Simulation summary

an Al vacancy near the interface of SiO2 on the polar faces of Al0.25Ga0.75N, 1.4 Å into the Al0.25Ga0.75N from interface 2, the N face, (000-1), of Al0.25Ga0.75N against SiO2, at a site bonded to 4 N, Fermi level at the VBM of Al0.25Ga0.75N, against fcc Al
functional: r²SCAN
remark: one site in one model; includes a wider rearrangement of the stack; not converged with the cell's size; not checked against measurements
formation energy (charge +2): 7.04 eV

OOH adsorbate on Ir(111) precovered with acetylacetonate (acac) at an areal density of 3.1 nm⁻², 1.61 nm² cell, acac: acetylacetonate
functional: r²SCAN+rVV10//rev-vdW-DF2
remark: the same calculation in rev-vdW-DF2 missed its lab check on clean surfaces; the layer rearranges into a lower form than its reference; an adsorbed state may be short-lived; the layer has a lower arrangement that the search missed; the search may have missed a lower arrangement of the layer
formation energy (against H2O(g) and H2(g)): 3.62 eV

Hf_In defect near the interface between amorphous HfO2 and the amorphous In3GaZn2O8 beneath it, 0.8 Å into the amorphous In3GaZn2O8 from interface 2, at a site bonded to 6 O, Fermi level at the VBM of amorphous In3GaZn2O8, against hcp Hf and tetragonal In
functional: HSE
remark: one site in one model; a hybrid's energy for a metal is a doubtful reference; not checked against measurements
formation energy (charge +1): -8.00 eV

O vacancy near the o-HfO2(100)/a-SiO2 interface, 0.3 Å into the orthorhombic HfO2 from interface 1, at a site bonded to 2 Hf + 1 Si, Fermi level at the VBM of orthorhombic HfO2, against O2 molecules
functional: HSE
remark: one site in one model; includes a wider rearrangement of the stack; not checked against measurements
formation energy (charge +1): 2.57 eV

interstitial H near the interfaces of ZrO2 over SiO2 on Si(001), 2.4 Å into the amorphous ZrO2 from interface 2, the first interface of SiO2 with ZrO2, bonded to 1 O at charge +1, bonded to 2 Zr at charge -1, Fermi level at the VBM of Si, against H2 molecules
functional: HSE
remark: one site in one model; not converged with the cell's size; not checked against measurements
formation energy (charge +1): -0.65 eV

Al(N(CH3)3) adsorbed on Al-terminated NiAl(100)
functional: RPBE//rev-vdW-DF2
remark: the same calculation in rev-vdW-DF2 missed its lab check
formation energy (against Al(s), CH4(g), NH3(g) and H2(g)): 2.01 eV

substitutional Al at the Si site near the interface between SiO2 and the polar faces of 4H-SiC, 1.3 Å into the amorphous SiO2 from interface 2, the C face, (000-1), of 4H-SiC against SiO2, at a site bonded to 1 C + 3 O, Fermi level at the VBM of 4H-SiC, against fcc Al and Si
functional: HSE
remark: one site in one model; a hybrid's energy for a metal is a doubtful reference; not checked against measurements
formation energy (charge +1): 2.09 eV
formation energy (charge 0): 2.21 eV
formation energy (charge -1): 2.56 eV

interstitial Si near the interface of SiO2 on Si(001) (model 3), 1.0 Å into the amorphous SiO2 from interface 1, bonded to 3 O at charge +2, bonded to 1 H + 3 Si at charge 0, Fermi level at the VBM of Si, against Si
functional: HISS
remark: one site in one model; includes a wider rearrangement of the stack; the defect moves or rebonds away from this site; not checked against measurements
formation energy (charge 0): 1.11 eV

CH2CHCHCH adsorbed on Rh(100)
functional: rev-vdW-DF2
remark: this method missed its lab check
formation energy (against CH4(g) and H2(g)): 2.58 eV

HCO adsorbed on the (10-15) face of ruthenium already covered with 1.8 cyclopentadienyl ligands per square nanometer, surface cell area 1.69 nm²
functional: optB88-vdW//rev-vdW-DF2
remark: the same calculation in rev-vdW-DF2 missed its lab check on clean surfaces
formation energy (against CH4(g), H2O(g) and H2(g)): 0.78 eV

In-site vacancy near the interface of Al2O3 atop In-terminated InP(001), 9.4 Å into the InP from interface 2, the lower cation-terminated (001) face of InP against Al2O3, at a site bonded to 4 P, Fermi level at the VBM of InP, against tetragonal In
functional: HISS
remark: one site in one model; the defect moves or rebonds away from this site; a hybrid's energy for a metal is a doubtful reference; not checked against measurements
formation energy (charge +1): 3.05 eV
formation energy (charge 0): 4.52 eV
formation energy (charge -1): 6.08 eV

N-precovered (9.6 atoms/nm²) Si termination of tetragonal WSi2(112) with one H adatom added, surface cell area 1.24 nm²
functional: optB88-vdW//rev-vdW-DF2
remark: the same calculation in rev-vdW-DF2 missed its lab check on clean surfaces; the surface itself rearranges; the layer has a lower arrangement that the search missed; may include a further rebuilding of the surface
formation energy (against H2(g)): -1.55 eV
change in adsorption energy from the clean surface (positive if weaker): -0.97 eV

interstitial H in amorphous InGaZnO4 of low density (5.53 g/cm³), mean over sites, Fermi level at the conduction band minimum, against ½H2
functional: DD-PBE0
remark: a learned potential made the glass; not checked against measurements
formation energy (charge +1): -0.17 eV

Ni(CH2CHCH2)Cp adsorbed on Al-terminated Ni2Al3(10-11)
functional: rev-vdW-DF2
remark: this method missed its lab check
formation energy (against Ni(CH2CHCH2)Cp(g)): -1.16 eV
formation energy (against Ni(s), CH4(g) and H2(g)): 8.65 eV

SiH2CH3 adsorbed on Ni-terminated δ-Ni2Si(100) (axes b < a < c) precovered with 22.9 Ni per nm², 1.05 nm² cell
functional: RPBE//rev-vdW-DF2
remark: the same calculation in rev-vdW-DF2 missed its lab check on clean surfaces
formation energy (against CH4(g), SiH4(g) and H2(g)): -1.34 eV
change in adsorption energy from the clean surface (positive if weaker): -0.40 eV

O vacancy near the interface of amorphous Al2O3 on single-layer WSe2, site with bonds to 3 Al in the amorphous Al2O3 layer, 4.3 Å from interface 2, EF at the top of the monolayer WSe2 valence band, with respect to O2 molecules
functional: r²SCAN+rVV10
remark: one site in one model; includes a wider rearrangement of the stack; the defect moves or rebonds away from this site; not converged with the cell's size; a lower structure may be missing; not checked against measurements
formation energy (charge +2): 2.65 eV

interstitial H near Si3N4 on polar GaN faces, 2.7 Å from interface 1 into the amorphous Si3N4, Ga-polar (0001) GaN/Si3N4, 1 N neighbours in charge state +2, 1 Si in charge state -1, Fermi level at the valence-band maximum of GaN, referenced to H2 molecules
functional: r²SCAN
remark: one site in one model; its depth differs with its charge; not checked against measurements
formation energy (charge -1): 2.73 eV

interstitial Si near the interface of Si4O5N2 on Si(001), 0.3 Å into the amorphous Si4O5N2 from interface 1, bonded to 1 N + 3 Si at charge +2, bonded to 1 O + 2 Si at charge -2, Fermi level at the VBM of Si, against Si
functional: HISS
remark: one site in one model; includes a wider rearrangement of the stack; the defect moves or rebonds away from this site; not checked against measurements
formation energy (charge -2): 5.50 eV

O vacancy near the interface of amorphous HfO2 on single-layer WSe2, site with bonds to 3 Hf in the amorphous HfO2 layer, 3.2 Å from interface 1, EF at the top of the monolayer WSe2 valence band, with respect to O2 molecules
functional: HISS
remark: one site in one model; a nearby site is lower; a lower state of another sort isn't counted; the defect moves or rebonds away from this site; a lower structure may be missing; not checked against measurements
formation energy (charge +2): 2.88 eV

V_Ge near the SiO2/Si0.75Ge0.25(110) interface with Si0.75Ge0.25 coherently strained to Si, 2.6 Å into the Si0.75Ge0.25 from interface 2, at a site bonded to 4 Si, Fermi level at the VBM of Si0.75Ge0.25, against Ge
functional: r²SCAN
remark: one site in one model; includes a wider rearrangement of the stack; the defect moves or rebonds away from this site; not converged with the cell's size; not checked against measurements
formation energy (charge 0): 3.55 eV

adsorbed SiI2OH on Si-terminated Mo5Si3(110)
functional: rev-vdW-DF2
remark: this method missed its lab check; some starts fell apart, so it may be short-lived
formation energy (against H2O(g), SiH4(g), HI(g) and H2(g)): -3.79 eV

interstitial H near the interface of Al2O3 on Ge(001), 1.8 Å into the amorphous Al2O3 from interface 1, the upper (001) face of Ge against Al2O3, bonded to 1 O at charge +1, bonded to 1 O at charge -1, Fermi level at the VBM of Ge, against H2 molecules
functional: HSE
remark: one site in one model; not checked against measurements
formation energy (charge +1): -1.00 eV

vacant O site near the boundary between HfO2 and GaN(0001), depth 3.3 Å in a-HfO2 from interface 1 with the Ga face (0001) of GaN, site with 4 Hf neighbours, EF = EV(GaN), referenced to isolated O2 molecules
functional: r²SCAN
remark: one site in one model; not checked against measurements
formation energy (charge +1): 4.34 eV
formation energy (charge -1): 9.97 eV

O_i near the Al2O3/Al0.25Ga0.75N(0001) interface, 0.9 Å into the amorphous Al2O3 from interface 1, the Ga face, (0001), of Al0.25Ga0.75N against Al2O3, bonded to 3 Al at charge +1, bonded to 3 Al at charge -2, Fermi level at the VBM of Al0.25Ga0.75N, against O2 molecules
functional: HSE
remark: one site in one model; the defect moves or rebonds away from this site; its depth differs with its charge; not checked against measurements
formation energy (charge +1): 0.33 eV

SiH3SiHSiH3 adsorbed on the Ru/Si-terminated (110) facet of RuSi with CsCl-type structure at an O precoverage of 12.3 per nm², surface cell area 0.97 nm²
functional: optB88-vdW//rev-vdW-DF2
remark: the same calculation in rev-vdW-DF2 missed its lab check on clean surfaces; the surface itself rearranges; the layer rearranges into a lower form than its reference; the search may have missed a lower arrangement of the layer; may include a further rebuilding of the surface
formation energy (against SiH4(g) and H2(g)): -0.71 eV

V_Ge near the SiO2/Si0.5Ge0.5(001) interface with Si0.5Ge0.5 coherently strained to Si, interface 1, 2.1 Å into the Si0.5Ge0.5, site coordinated by 2 Ge and 2 Si, Fermi level at the valence-band maximum of Si0.5Ge0.5, relative to Ge
functional: HISS
remark: one site in one model; the defect moves or rebonds away from this site; includes a wider rearrangement of the stack; its rebonding leaves an atom further out short of a bond; not checked against measurements
formation energy (charge 0): 2.03 eV

O at the S site near the interface of a-HfO2 on ML MoS2, 2.1 Å into the monolayer MoS2 from interface 1, at a site bonded to 3 Mo, Fermi level at the VBM of monolayer MoS2, against O2 molecules and orthorhombic S8
functional: HISS
remark: one site in one model; not checked against measurements
formation energy (charge 0): -0.91 eV

Al(CH3CH(CH2)CH3)3Br adsorbed on Al-terminated D023-ZrAl3(110)
functional: RPBE//rev-vdW-DF2
remark: the same calculation in rev-vdW-DF2 missed its lab check
formation energy (against Al(s), HBr(g), CH4(g) and H2(g)): 8.49 eV

one Cl atom replacing one O atom in amorphous Ga-Zn oxide (Ga:Zn atomic ratio 5:1), O site, d(Ga–O) = 1.85, 1.85, 1.89 Å in the defect-free cell, EF = E_CBM, chemical potentials from ½Cl2 and ½O2
functional: DD-PBE0
remark: a learned potential made the glass; not checked against measurements; one site in one model; a lower form of another sort isn't counted
formation energy (charge +1): 4.40 eV

O interstitial near the HfO2–Si(001) interface, 0.9 Å into the Si from interface 2, the lower (001) face of Si against HfO2, bonded to 2 Si at charge 0, bonded to 2 Si at charge -2, Fermi level at the VBM of Si, against O2 molecules
functional: r²SCAN
remark: one site in one model; the defect moves or rebonds away from this site; not checked against measurements
formation energy (charge -2): -1.05 eV

AlH(hfac) adsorbed on Al/Cu-terminated θ-CuAl2(101), hfac: hexafluoroacetylacetonate
functional: optB88-vdW//rev-vdW-DF2
remark: the same calculation in rev-vdW-DF2 missed its lab check
formation energy (against Al(s), H2O(g), CH4(g), HF(g) and H2(g)): 6.05 eV

one F atom replacing one O atom in amorphous Ga-Zn oxide (Ga:Zn atomic ratio 1:1), at an O site with original bond lengths of 1.86 and 1.87 Å (Ga–O) and 1.93 Å (Zn–O), EF at the CBM, relative to ½F2 and ½O2
functional: HSE06 (relaxed in HSE06)
remark: a learned potential made the glass; not checked against measurements; one site in one model; includes a lasting rearrangement of the glass
formation energy (charge -1): -0.44 eV